DFT results

[r2SCAN ΔSCF] amorphous InGaZnO4 of low density (5.24 g/cm³), Ga atom (with a share of the trapped electrons; neighbours O at 1.85, 1.92 and 1.93 Å; nearest metal Ga at 2.42 Å; 3.63 Å from the defect) at interstitial H (charge -1; as a hydroxyl; nearest metals Zn at 2.5 Å, Ga at 2.7 Å, In at 2.9 Å, Ga at 3.3 Å and Ga at 3.6 Å) (remark: not checked against measurements; a learned potential made the glass; metals trap two of the electrons, and in HSE06 such forms are almost never as stable as charge +1; includes a lasting rearrangement of the glass; without the cell's charged background, about 0.2 eV higher per unit of positive charge): Ga 2p core-level binding energy shift relative to the Ga average in the defect-free film = -0.19 eV
[ωB97M-V//ωB97X-D3(BJ)] removal of one neutral fluorine atom from gaseous CFI3⁻ to leave CI3⁻ (remark: not checked against measurements): E_diss at 0 K = 3.79 eV
[PBEsol ΔSCF on r2SCAN+rVV10 geometries] bare monoclinic HfO2(-111), surface O atom (bonded to 3 Hf, and to Hf of the adsorbate; 0.5 Å below the adsorbate-free surface's top heavy atom; one of 2 alike) beside the adsorbed product of the step Hf(NEtMe)4 → Hf(NEtMe)3* + NEtMe*, coverage 0.76 per nm² (remark: its lab check passed, but had no case like this; the product may have lower forms): EB(O 1s) (adsorbate-free surface E_vac = 0, calibrated to one experimental line) = 535.65 eV, O 1s binding energy shift relative to the substrate peak = 0.00 eV
[transition-state theory on optB88-vdW//r2SCAN+rVV10] a-Al2O3 with a surface OH coverage of 7.2 per nm², reaction [CH3S]* + Mo(CO)6 → [CH3S]Mo(CO)5* + CO at a full inhibitor layer of methanethiol (bound by MeSH + OH* → CH3S* + H2O; 4.5 per nm²), 1.11 nm² surface unit cell, gas-phase pressure of 10 Pa (remark: not checked against measurements; one patch of a glass that a learned potential made; the slab has a lower form; with estimated vibrations): log10 of the net rate per site in s⁻¹ at 150 °C, ignoring competing reactions = -5.5, log10 of the net rate per site in s⁻¹ at 250 °C, ignoring competing reactions = -4.4, log10 of the net rate per site in s⁻¹ at 350 °C, ignoring competing reactions = -3.6
[optB88-vdW//rev-vdW-DF2] Al(CH3)Cl2 adsorbed on Al-terminated γ-TiAl(110) (remark: the same calculation in rev-vdW-DF2 missed its lab check): energy of adsorption (negative = exothermic) = -1.73 eV, E_form using solid Al and CH4, HCl and H2 gases as references = -3.51 eV
[r2SCAN+rVV10] a free-standing (001) film of 6 cation layers cut from antipolar orthorhombic (Pbca) Hf0.5Zr0.5O2, indexed on a 10.0 × 5.2 × 5.1 Å cell, Hf and Zr in alternate planes, at -3% biaxial strain, bare (remark: not checked against measurements): average bond length d_avg in cation layer 1 from the surface (mean of both sides of the slab) = 2.055 Å, average bond length d_avg in cation layer 2 from the surface (mean of both sides of the slab) = 2.115 Å, average bond length d_avg in cation layer 3 from the surface (mean of both sides of the slab) = 2.115 Å
[PBEsol ΔSCF on r2SCAN+rVV10 geometries] AlN(10-10), with one NH2 on each top Al and one H on each top N, Cl atom (bonded to Hf; one of 4 alike) of intact adsorbed HfCl4, coverage 1.08 per nm² (remark: not checked against measurements): EB(Cl 2p3/2) − EB(Cl 2p3/2, Cl bonded to Hf in HfCl4 gas) = -3.64 eV
[GGA-PBEsol] hydroxylated α-cristobalite SiO2(101) (single silanols, 4.9 OH/nm²), band of the torsion of OH bonded to Si (mixed with the bend of OH bonded to Hf; 2 modes per cell) at the reacting site after the step Hf-O-H* + SiCl4 → Hf-O-SiCl3* + HCl (earlier: HfCl4 binds at O-H and loses Cl as HCl, then H2O replaces the grafted group's Cl with OH, releasing HCl (three times)), cell covering 1.6 square nanometres (remark: such values missed their lab check in r2SCAN+rVV10; the product may have lower forms): harmonic vibrational frequency (intensity-weighted average) = 851 cm-1
[scalar-relativistic PBE0] free pair of neutral calcium and tin atoms, lowest electronic state found, head-on collision, vs. center-of-mass energy (remark: not checked against measurements): apsis of the collision at 1000 eV = 0.602 Å, apsis of the collision at 3000 eV = 0.4103 Å
[rev-vdW-DF2] CH3 adsorbed on Al/Ni-terminated NiAl(110) precovered with 5.3 CH3 per nm², 0.94 nm² of surface per periodic cell: net charge of the adsorbed species by Bader analysis = -0.57 e, work-function difference between the surface with and without the adsorbate = -0.22 eV, wavenumber of the stiffest harmonic adsorbate mode = 2917 cm-1
[r2SCAN+rVV10 on rescaled r2SCAN geometries] ditantalum nitride (P-31m, No. 162), Cl bound to the Ta vacancy (remark: not checked against measurements; the lowest interstitial has a host atom off its site, which may take a high barrier to reach): log10 of the vacancy concentration per host atom required to trap 50% of the Cl at 100 °C = -66.7, log10 of the vacancy concentration per host atom required to trap 50% of the Cl at 400 °C = -37.3, log10 of the vacancy concentration per host atom required to trap 50% of the Cl at 800 °C = -23.7
[LAK ΔSCF on r2SCAN geometries] amorphous mixed oxide of indium, gallium and zinc in the atomic proportions 5:1:3, In atom (with a share of the trapped electrons; neighbours O at 2.22, 2.27, 2.29, 2.31 and 2.31 Å; nearest metal Zn at 2.68 Å; 4.77 Å from the defect) at interstitial H (charge -1; as a hydroxyl; nearest metals Zn at 2.4 Å, Zn at 2.4 Å, In at 2.7 Å, In at 2.7 Å and Ga at 2.7 Å) (remark: not checked against measurements; a learned potential made the glass; it may ionize in a larger cell; metals trap two of the electrons, and in HSE06 such forms are almost never as stable as charge +1; without the cell's charged background, about 0.2 eV higher per unit of positive charge): In 3d core-level binding energy shift relative to the In average in the defect-free film = -0.46 eV
[r2SCAN + Boltzmann transport with a constant relaxation time] LaPd2Sb2 (P4/nmm, No. 129), at the r2SCAN equilibrium geometry (remark: this method missed its lab check on Hall coefficients for a constant mean free path): ordinary low-field Hall coefficient RH for B ∥ a at 295 K (negative for electrons) = 6.65 ×10⁻¹⁰ m³/C, initial slope dρ_H/dB of the ordinary Hall resistivity at 295 K for B ∥ c (negative if electron-like) = -1.99 ×10⁻¹⁰ m³/C, orientationally averaged weak-field ordinary Hall coefficient at 295 K = 3.77 ×10⁻¹⁰ m³/C
[r²SCAN] Al at the symmetric [1-100] tilt grain boundary with (11-24) boundary plane in hcp Ru, solute swapped for a Ru atom 1.8 Å from the plane of the boundary, one per 0.65 nm² of boundary area (remark: this method missed its lab check): ΔE_seg (bulk Ru substitutional reference, negative = exothermic segregation) = -0.17 eV
[HSE] diamond cubic Si (Fd-3m), interstitial B, in the lowest form on its migration path (remark: a rival form or path lies close; the same calculation in r2SCAN missed its lab check): relaxation volume in charge state +1 with the Fermi level at the valence band maximum = -3.2 Å3, Ω_rel for q = +1 with EF at the conduction-band minimum = -6.1 Å3
[rev-vdW-DF2] NH3/Pt(111): adsorption zero-point energy difference, adsorbed minus free state = 0.12 eV, net charge of the adsorbed species by Bader analysis = 0.27 e, Δφ on adsorption at 1.29 nm² per adsorbate = -0.90 eV, wavenumber of the stiffest harmonic adsorbate mode = 3440 cm-1
[LC-ωPBE-D3(BJ)/SMD//B3LYP-D4] the aqueous cleavage of the Si-C bond of Si(OH)2F-CH2SiH3 (a cluster model of SiC or SiCO) by acid hydrolysis with H3O⁺, 3 further explicit waters, etchant at 1 mol/L, direct path with no adduct (remark: this method missed its lab check; probably too high, as the hydronium must stay beside the bond): relative Gibbs energy of the pre-reactive complex (25 °C, separated reactants as zero) = 33.7 kJ/mol, ΔG‡ of the first step (H transfer) measured from the separated reactants at 25 °C = 172.5 kJ/mol, free energy of the intermediate before bond cleavage with respect to the isolated reactants at 25 °C = 168.5 kJ/mol, relative Gibbs energy of the post-reaction complex (25 °C, separated reactants as zero) = -27.2 kJ/mol
[r2SCAN with HSE06 band edges + a polaron self-interaction correction] cassiterite (tin dioxide), substitutional Zn on the Sn site, under the most favourable growth conditions for the dopant, Δμ_Zn = -2.18 eV and Δμ_Sn = -3.41 eV relative to the elemental phases (remark: not checked against measurements): E_f(q = -1, EF = E_VBM) = 5.24 eV, midgap formation energy = 3.81 eV
[r2SCAN + Boltzmann transport with a constant mean free path] MoPt2-type WPt2, r2SCAN-optimized geometry with lattice parameters a < b < c (remark: this method missed its lab check; so anisotropic that a polycrystal's value can lie far from the mean): Hall carrier density at 295 K from the absolute value of the average Hall coefficient = 4.60 ×10²² cm⁻³, Hall mobility per nanometre of carrier mean free path (T = 295 K) = 1.53 cm² V⁻¹ s⁻¹
[r2SCAN+rVV10] Si46N32C26H28 model of a-SiCN:H at 21 at% H, reaction Si-H + NH3 → Si-NH2 + H2 of one molecule with one Si-H bond, at one 1.49 Å bond picked as typical, with the attacked Si bonded to 1 H, 1 N and 2 C, and the leaving H to 1 Si, at the transition state (remark: the glass is a bond-switching model; the highest of 2 saddles; a higher saddle may lie on the way): imaginary frequency (rest of the glass fixed) = 461 cm-1, d(Si–H) between the attacked and leaving atoms = 2.32 Å, separation between the Si under attack and the incoming molecule's N = 1.88 Å, N(molecule)–H(transferred) distance = 1.03 Å, distance d between the departing hydrogen and the hydrogen being transferred = 1.82 Å
[ωB97M-V//PBE0-D3(BJ)] gaseous WO2 (remark: spin-contaminated): spin multiplicity 2S+1 of the electronic ground state = 1
[RPBE//rev-vdW-DF2] the reaction HCl* + O* → OH* + Cl* on Al-terminated Al3Ti(110) (remark: a lower minimum lies just before the saddle; no saddle was found on the path; the top lies below the separated reactants or products): proposed-path barrier height with the reactants adsorbed far apart as the zero of energy = -0.03 eV
[optB88-vdW//rev-vdW-DF2] HCN adsorbed on C54-TiSi2(111) with Si termination (remark: the same calculation in rev-vdW-DF2 missed its lab check): energy of adsorption (negative = exothermic) = -1.68 eV, formation energy w.r.t. CH4(g) + NH3(g) + H2(g) = 1.42 eV
[scalar-relativistic LDA] free pair of neutral technetium and cadmium atoms, lowest-energy spin-unrestricted solution found (remark: unlike r2SCAN's): net number of unpaired spins at a separation of 0.8 Å = 1, net number of unpaired spins at a separation of 1.3 Å = 1, net number of unpaired spins at a separation of 1.6 Å = 1, net number of unpaired spins at a separation of 2.2 Å = 3
[transition-state theory on r2SCAN+rVV10] hydroxylated m-ZrO2(-111) surface (4.5 bridging OH/nm²), reaction [C5H7O2]* + MoO2Cl2 → Cl* + [C5H7O2]MoO2Cl* at a full inhibitor layer of acetylacetone (enol) (bound by Hacac + OH* → C5H7O2* + H2O; 3.0 per nm²), 1.33 nm² surface unit cell, gas-phase pressure of 10 Pa (remark: not checked against measurements; an unconfirmed saddle; with estimated vibrations): log10 of the prefactor of the reaction from the adsorbed state in s⁻¹ at 400 °C = 13.2, log10[k(400 °C)/s⁻¹] for the adsorbed precursor state reacting = 5.2
[rev-vdW-DF2] bare Cu(111), ordered monolayer of the thiol C10H5F17S (R-SH → RS* + ½ H2, R = 1H,1H,2H,2H-perfluorodecyl), 3.04 molecules per nm², 1 per cell (remark: not checked against measurements): work function Φ of the uncoated substrate = 5.06 eV
[DD-r2SCAN] beta-silicon nitride, substitutional S on the N site, lowest-energy structure taken separately for each charge (remark: a doubtful state; not checked against measurements): relaxation volume in charge state -1 with the Fermi level at the valence band maximum = 10.1 Å3, Ω_rel for q = -1 with EF at the conduction-band minimum = 7.8 Å3, dE_f/dε_∥ ((001) biaxial strain, tension positive, charge state -1, EF = E_VBM) = -398 meV/%, lowest slope of formation energy vs. tensile strain among defect orientations, uniaxial stress along [100], charge -1, Fermi level at the valence band maximum = -187 meV/%, max. dE_f/dε over orientations (uniaxial stress ∥ [100], tensile ε > 0, q = -1, EF = E_VBM) = -54 meV/%
[transition-state theory on optB88-vdW//r2SCAN+rVV10 (no better than guessing on published processes)] bare Ru(0001) versus amorphous SiO2 with 4.1 F per nm², initial uptake of tricarbonyl(trimethylenemethane)ruthenium after the inhibitor (dimethylamino)trimethylsilane (100 Pa; a full layer wherever it stays), precursor partial pressure 10 Pa (remark: r2SCAN+rVV10 missed its lab check on sticking probabilities; first steps on ideal surfaces, not a film's selectivity; one patch of a glass that a learned potential made; the slab has a lower form; this approach missed its lab check on selectivity; uptake on Ru(0001) is rough; uptake on fluorinated SiO2 is rough): log10 of the uptake rate on Ru(0001) over that on fluorinated SiO2 (150 °C) = 5.0, log10 of the uptake rate on Ru(0001) over that on fluorinated SiO2 (250 °C) = 3.7, log10 of the uptake rate on Ru(0001) over that on fluorinated SiO2 (350 °C) = 2.8
[rev-vdW-DF2] interstitial N in the subsurface of Al-terminated θ-CuAl2(001), least strongly bound atom of the N adlayer (9.6 nm⁻², 7 per cell), lowest-energy site at a depth of up to 2.15 Å, other adatoms remaining on the surface (remark: the layer reconstructs the surface, and other reconstructions may be lower; a whole plane shifted sideways, so it may depend on the slab's size; metastable, as a structure with another adatom moved lies lower): signed vertical distance of N above the clean slab's top atoms = -1.38 Å, closest nitrogen–aluminum contact distance = 1.89 Å, nearest-neighbor N–N distance between this atom and the rest of the layer = 3.00 Å, Bader net atomic charge Q(N) = -2.31 e
[r²SCAN] carbon (Fd-3m, No. 227), non-dissociated screw dislocation, Burgers vector 1/2⟨110⟩, line along ⟨110⟩, core structure: glide set, reconstructed with a double period, dipole array with cores 12 Å apart (remark: not checked against measurements): min. core bond angle = 93 °, upper limit of the bond-angle range at the core = 124 °, lower bound of the signed atomic volume change (Voronoi, vs. bulk) at the core = -3.5 %, maximum Voronoi volumetric strain of an atom in the core, relative to bulk = 8.7 %
[r²SCAN] Ga2O3 in the amorphous phase, Ga atom (bonded to 4 O; to 5 O without the defect; 2.17 Å from the defect) at an O vacancy holding one H (charge +1; as H on metal; the missing O was bonded to 3 Ga; nearest metals Ga at 1.9 Å, Ga at 2.2 Å, Ga at 2.3 Å, Ga at 3.3 Å and Ga at 3.7 Å) (remark: not checked against measurements; a learned potential made the glass; without the cell's charged background, about 0.2 eV higher per unit of positive charge; with the core hole its sign may differ): Ga 1s binding energy shift in the initial-state approximation, relative to the Ga mean in the pristine film = 0.92 eV, initial-state contribution to the Ga 1s binding energy shift, referenced to the same atom with no defect present = 0.39 eV
[r2SCAN+rVV10] H-covered (000-1) surface of GaN, neutral Si atom on Ga's site, H adatoms at 0.75 per surface atom, 1.05 nm² cell (remark: this method missed its lab check; its electronic state is in doubt; the polar slab has an unscreened field): ΔE_seg(L6→L2), negative for favourable segregation = -0.18 eV